Calculations on a defect pair of an oxygen monovacancy and a magnesium dopant on a hafnium site in o-hafnium oxide in Pca2<sub>1</sub> (charge -1, spin 1/2, on the O site with 3 Hf at a mean 2.10 Å, about C1 symmetry, nucleus: Hf with 6 O at 2.01 to 2.23 Å, 3.56 Å from the atom with the most spin) with DD-PBE0 on HSE06 geometries (remark: the electron may be partly the host's own) yield a local spin population from Voronoi analysis of 0.202 electrons.